Computed values

[hybrid DFT (HSE06)] SbS₂ (space group P2₁/c, no. 14): computed Eg = 1.1 eV
[DFT (r2SCAN)] ZrLi₂S₃ (space group C2/m, no. 12): ε∞ = 6.48, min. optical phonon freq. (Γ point) = 78 1/cm, highest Γ-point phonon frequency including LO–TO splitting = 393 1/cm, frequency of the softest polar mode = 134 1/cm, birefringence in the static limit = 1.12
[DFT (r2SCAN)] lead bromochloride (space group Pnma, no. 62): density ρ = 6.36 g/cc, energy above the lowest-energy combination of other phases = -7 meV per atom, atomisation energy per atom = 3.06 eV per atom
[r2SCAN+U] NbV2O6 (space group Pc): bulk elastic modulus = 196 GPa
[Boltzmann equation in r2SCAN] ScSbO₄ (space group Pnc2, no. 30): fraction of the phonon thermal conductivity carried by interband tunneling at 300 K (r2SCAN BTE) = 1.69 %, r2SCAN Boltzmann-transport lattice thermal conductivity anisotropy (highest/lowest direction) at 300 K = 1.12, lattice thermal conductivity along the least conductive direction at 300 K (BTE, r2SCAN) = 16.99 W/(m K), mean relative spectral width of the phonon modes at 300 K from Boltzmann transport theory at the r²SCAN level = 0.95 %, isotropic average of the lattice thermal conductivity tensor at 300 K (Boltzmann transport, r2SCAN meta-GGA) = 18.00 W/(m K)
[DFT (r2SCAN)] OsK₃N₃ (space group P6₃/m, no. 176): net magnetic moment μ = 0.0 μB per atom
[DFT (PBEsol)] Tl2Bi (space group P-3m1): cell volume per atom = 30 A^3/atom
[DFT (r2SCAN)] Ta₄Sr₃KO₁₂(11-20) surface (space group P-6m2, no. 187): E_vac − EF = 2.6 eV
[DFT (r2SCAN)] NbZnMgLaN₄ (space group Cc, no. 9): density ρ = 5.41 g/cc, energy above the lowest-energy combination of other phases = 107 meV per atom, atomisation energy per atom = 5.10 eV per atom
[DFT (r2SCAN)] Nb₄TiBa₂O₉ (space group P4/mmm, no. 123): density ρ = 6.64 g/cc, energy above the lowest-energy combination of other phases = 7 meV per atom, atomisation energy per atom = 6.64 eV per atom, DOS at the Fermi level = 0.19 per eV per atom
[r2SCAN+DMFT at 600 K with no U on the anions] TiLiO₂ (space group I4₁/amd, no. 141), double counting: following, bands: r2scan, kelvin: 600, wavelength: 633: PM-phase bandgap Eg in the DMFT calculation of optical spectra = 0.0 eV, DMFT reflectance at 633 nm = 59 %, visible light transmittance of a 10 nm film (DMFT) = 88 %
[Boltzmann equation in the hybrid HSE06] trirutile zinc antimonate, temperature: 300: directionally averaged HSE06 κL at 300 K = 19.9 W/(m K), HSE06-BTE phonon thermal conductivity at 300 K, minimised over all directions = 19.80 W/(m K), κL anisotropy (max/min) at 300 K from the HSE06 phonon BTE = 1.02, average fractional linewidth Γ/ω at T = 300 K from the HSE06 phonon BTE = 1.03 %, ratio of coherences' conductivity κC to total lattice thermal conductivity at 300 K (Boltzmann equation, HSE06) = 1.78 %
[anisotropic Eliashberg theory in PBEsol] CdYLa₆ (space group Fm-3m, no. 225): critical temperature within the anisotropic Migdal–Eliashberg formalism = 5.4 K
[r2SCAN+rVV10, from the optical spectrum] Te₂Se (space group C2/m, no. 12): Drude plasma frequency = 6.09 eV
[r2SCAN+U] molybdenum trioxide (space group Pmc2₁, no. 26): bulk elastic modulus = 34 GPa
[DFT (r2SCAN)] Ti4N3 (space group Pm-3m): density ρ = 5.17 g/cc, energy above the lowest-energy combination of other phases = 108 meV per atom, atomisation energy per atom = 6.39 eV per atom, DOS at the Fermi level = 0.61 per eV per atom
[DFT (r2SCAN)] sodium aluminate (space group P6₃/mmc, no. 194), temperature: 300, grain: 20: lattice contribution to the thermal conductivity at 300 K, maximized over direction (Boltzmann equation, r2SCAN functional) = 26.18 W/(m K), isotopically pure average lattice thermal conductivity at 300 K (r2SCAN, BTE) = 21.87 W/(m K), τ_4ph⁻¹/τ_tot⁻¹ for heat-carrying modes (r2SCAN-BTE, T = 300 K) = 6.0 %, phonon MFP at 50% of cumulative κL at 300 K from the Boltzmann transport equation with r2SCAN = 12.9 nm, κL along a at 300 K (BTE, r2SCAN) = 26.18 W/(m K), b-axis κl at T = 300 K obtained by solving the BTE with the r²SCAN functional = 26.18 W/(m K)
[phonons alone in r2SCAN, at 300 K] RuRh3Be16Al4 (space group P-43m): electron mean free path λ at 300 K (r2SCAN) = 20.0 nm
[r2SCAN+rVV10] Ag₂NOF₇ (space group P1, no. 1): density ρ = 3.94 g/cc, energy above the lowest-energy combination of other phases = 20 meV per atom, atomisation energy per atom = 2.83 eV per atom
[hybrid DFT (HSE06)] magnesium oxide (space group Fm-3m, no. 225): computed Eg^dir = 6.56 eV, density ρ = 3.61 g/cc, energy above the lowest-energy combination of other phases = -1504 meV per atom; vs experiment: band gap = 7.8 eV (rock-salt, approximate), density = 3.5 g/cm³ (pore-free)
[r2SCAN+rVV10] chalcopyrite AgGaSe2 (space group I-42d), temperature: 300: lattice thermal conductivity along the c axis at 300 K (BTE, r2SCAN) = 0.62 W/(m K); vs experiment: thermal conductivity = 1 W/(m K) (single crystal, along c)
[hybrid DFT (HSE06)] SnCd₃Cu₉Bi₃S₁₃ (space group R3, no. 146): computed Eg^dir = 2.03 eV, density ρ = 5.62 g/cc, energy above the lowest-energy combination of other phases = 22 meV per atom
[r2SCAN+rVV10] SnCdBa₈Sb₆O₂₄ (space group I-4m2, no. 119): formation energy per atom = -2.4 eV per atom
[DFT (PBEsol)] Sc₄SiPS₂(001) surface (space group I4/mmm, no. 139): surface energy = 0.9 J/m²